Crystal & Case & Functional & Remark & Result \\
\hline
gas-phase ligand exchange MoO2(acac)2 + SiH2I2 → MoO2(acac)I + SiH2IOC(CH3)(CHC(CH3)(O)) & acac: acetylacetonate & ωB97X-D3(BJ) & - & molar activation entropy from infinitely separated reactants along the singlet reaction path at 1 bar and 298 K -209.2 J/(mol K); zero-point vibrational energy contribution to the enthalpy of activation from separated reactants along the singlet path 6.0 kJ mol⁻¹ \\
bilayer of GaSe-type GaInS2 (S-Ga-In-S from the bottom) on PtSe2 in AbC CaaC stacking & sites lettered from the bottom, anions in capitals, strained to a common lattice & HSE06-D3(BJ) on r2SCAN+rVV10 geometries & not checked against measurements; sensitive to the layer spacing, which this method didn't relax & energy relative to AbC AbbA stacking 137.90 meV per unit cell \\